single Co adatom at a type-A step edge (square microfacet) of Cu(111) | transition-state theory on PBEsol with r2SCAN+rVV10's prefactor (remark: the same calculation in r2SCAN+rVV10 missed its lab check on barriers) | rate per path of hopping along the step's foot (25 °C) 240000 s⁻¹ | rate per path of hopping along the step's foot (100 °C) 6.9e+06 s⁻¹ | rate per path of hopping along the step's foot (250 °C) 3.1e+08 s⁻¹ | rate per path of hopping along the step's foot (400 °C) 2.6e+09 s⁻¹
Rh/Rh(111), single adatom at an A-type step with alternating Rh and Al edge atoms | transition-state theory on r2SCAN+rVV10 with PBEsol's prefactor (remark: this method missed its lab check on barriers; the slab's magnetism may be an artefact; the added element's arrangement is assumed) | rate per path of hopping along the step's foot (25 °C) 0.13 s⁻¹ | rate per path of hopping along the step's foot (100 °C) 71 s⁻¹ | rate per path of hopping along the step's foot (250 °C) 91000 s⁻¹ | rate per path of hopping along the step's foot (400 °C) 4.8e+06 s⁻¹
lone Ru adatom at a B step of Ru(0001) whose edge carries Mn in every third site, the step having a triangular microfacet | transition-state theory on r2SCAN+rVV10 with PBEsol's prefactor (remark: this method missed its lab check on barriers; the program warned about an electronic state; functionals disagree on its spin; the added element's arrangement is assumed) | rate per path of hopping along the step's foot (25 °C) 0.00043 s⁻¹ | rate per path of hopping along the step's foot (100 °C) 0.56 s⁻¹ | rate per path of hopping along the step's foot (250 °C) 2000 s⁻¹ | rate per path of hopping along the step's foot (400 °C) 190000 s⁻¹